Computed values

Compound, Symmetry, Case, Theory, Energy relative to the unstrained structure [meV/atom], Shear stress component [GPa]
wurtzite CdS, "P6₃mc, No. 186", +1.5% [0001]/[1-100] shear strain, vdW-DF-cx, 0.212, 0.193